Calculated properties

the aqueous cleavage of the Si-N bond of Si(NHSiH3)(NH2)2-NHSiH3 (a cluster model of silicon nitride) by HF, 3 further explicit waters, etchant at 1 mol/L, associative path / ωB97M-V/SMD//B3LYP-D4 (remark: this method missed its lab check; the change with temperature is unreliable; probably overstates the barrier, as another protonated group would leave first; ωB97M-V's Si-N barriers are far below those from measured etch rates) / activation free energy at 80 °C (largest rise from the reactants or any earlier minimum) 68.2 kJ mol⁻¹ / per-bond log10 TST rate (rate in s⁻¹) for 1 M etchant at T = 80 °C 2.8
Si_S in free-standing monolayer 1T-SnS$_2$ / dielectric-dependent range-separated hybrid r2SCAN (remark: the same atoms are lower as another defect; such values missed their lab check) / (1+/2+) charge transition level above the VBM 1.62 eV / (1+/2+) charge transition level below the CBM 1.97 eV / charge-state transition energy E(+2/+1) on the absolute vacuum scale -6.41 eV / (0/1+) charge transition level above the VBM 1.84 eV / (0/1+) charge transition level below the CBM 1.75 eV / charge-state transition energy E(+1/0) on the absolute vacuum scale -6.19 eV
the reaction Ir(cyclo[C(CH2)CHCHCHCH])* → Ir* + cyclo[C(CH2)CHCHCHCH]* on Ir(211) / rev-vdW-DF2 (remark: this method missed its lab check) / activation barrier relative to the adsorbed reactant 1.07 eV
clean Pt(111) surface with adsorbed C6H5NH2, intact molecule, surface coverage 0.94 nm^-2 / rev-vdW-DF2 (remark: the same calculation in r2SCAN+rVV10 missed its lab check) / binding energy to the surface (negative if bound) -2.25 eV
O absorbed interstitially just beneath the NiSi(111) surface with Ni/Si termination, axes b < a < c, the most weakly bound atom of an adsorbed layer of 5.2 O atoms/nm² (4 per cell), with the others left on the surface, most stable site up to 2.15 Å deep / r2SCAN+rVV10 on rescaled rev-vdW-DF2 geometries (remark: the same calculation in rev-vdW-DF2 missed its lab check on pure metals; the layer reconstructs the surface, and other reconstructions may be lower) / energy relative to the O adatom 1.75 eV
reactant complex of the gas-phase reaction Hf(CH3O)(MeCp)2(CH3) + C6H5OH → Hf(OC6H5)(MeCp)2(CH3) + CH3OH, singlet; second reactant: a molecular model of a phenolic hydroxyl; surface modeled: an oxidised carbon mask, or a resist / ωB97X-D3(BJ) / Hf-O bond length (bond that breaks during the reaction) 1.99 angstrom / Hf-O Mayer bond order (bond broken by the reaction) 0.82 / H-O bond length (bond that breaks during the reaction) 0.98 angstrom / H-O Mayer bond order (bond broken by the reaction) 0.89 / hafnium–oxygen distance for the bond that the reaction forms 3.90 angstrom / MBO(Hf–O) for the bond formed during the reaction 0.05
gaseous tetrafluorooxotungsten (WOF4), O atom (bonded to W), free gas-phase molecule / r2SCAN on r2SCAN+rVV10 geometries / ground-state q$_{Bader}$(O) -0.77 e / net Bader charge of the core-ionized oxygen atom, core-hole charge included -0.44 e
low-density amorphous InGaZnO$_4$ (5.24 g/cm³), O atom (bonded to 2 In and 1 Zn; to 2 In, 1 Ga and 1 Zn without the defect; 3.37 Å from the defect) at an O vacancy holding one H (charge +1; as H on metal; the missing O was bonded to 2 Ga and 1 Zn; nearest metals Ga at 1.8 Å, Ga at 2.1 Å, Zn at 2.7 Å, In at 3.6 Å and In at 3.9 Å) / LAK on r2SCAN geometries (remark: such values missed their lab check; a learned potential made the glass) / NQCC C_Q for ¹⁷O 2.58 MHz
CO(ads) layer on ScSi(010) (Sc/Si-term., c < a < b), simulation cell of 1.16 nm² in the surface plane / harmonic free energies on optB88-vdW//rev-vdW-DF2 (remark: not checked against measurements; rough, and ignores reactions) / equilibrium surface coverage at 200 °C under 10 Pa of CO 3.4 per nm² / equilibrium surface coverage at 300 °C under 10 Pa of CO 3.4 per nm² / equilibrium surface coverage at 400 °C under 10 Pa of CO 3.4 per nm²
TiSi$_2$ (titanium disilicide) (space group Fddd, #70), Ni$_\text{i}$ defect / DFT (r2SCAN) (remark: not checked against measurements) / impurity formation energy of Ni with μ_Ni = E$_{bulk}$(Ni) 0.42 eV
AlN (wurtzite), Sc content 33.3% of all cation sites, Sc in alternate (0001) layers only, stress: 0, cell: Al$_{32}$Sc$_{16}$N$_{48}$, polarization switching: homogeneous, path: via layered hexagonal / DFT (PBEsol) (remark: the same calculation in r2SCAN+rVV10 missed its lab check; real films switch at far lower fields) / forward-switching intrinsic E$_c$, from the steepest gradient of the energy–polarization path 12.4 MV/cm / intrinsic E$_c$ from the steepest slope of the path (backward) 12.5 MV/cm
GaEt3 adsorbed on bare monoclinic HfO2(-111), intact molecule, surface coverage 0.76 nm^-2 / RPBE-D3//r2SCAN+rVV10 (remark: not checked against measurements) / binding energy to the surface (negative if bound) -1.43 eV
amorphous Ga-Zn-O with Ga:Zn = 2:1, Ga atom (bonded to 5 O at 1.84 to 2.19 Å), quenched structure 1, no defects / HSE06 on r2SCAN geometries (remark: such values missed their lab check; a learned potential made the glass; the sign means little, as η is near 1) / ⁷¹Ga C_Q 15.7 MHz
gaseous V(OMe), name: methoxovanadium / ωB97M-V//ωB97X-D3(BJ) (remark: not checked against measurements) / VIE 6.62 eV / adiabatic ionization energy 6.41 eV / vertical electron affinity 0.69 eV / AEA 0.75 eV / anion vertical electron detachment energy (VEDE) 0.77 eV
chlorine interstitial (Cl_i) in a-In-Ga-Zn-O with In:Ga:Zn = 2:2:1, at a site where it rests at charge -1 as a chloride ion, with Cl bonded to In at 2.60 Å, In at 2.61 Å, In at 2.65 Å, In at 2.86 Å, Fermi level at the conduction band minimum, against ½Cl2 / DFT (r2SCAN) (remark: a learned potential made the glass; not checked against measurements; one site in one model) / formation energy in charge state -1 -0.82 eV
MnCl$_2$ (bulk) (space group R-3m), etch reaction MnCl2(s) + pyridine(g) → MnCl2(py)(g) (py = pyridine) / HSE06-D3(BJ)//r2SCAN+rVV10 (remark: only r2SCAN+rVV10 has a lab check's verdict) / overall reaction energy per atom removed 1.14 eV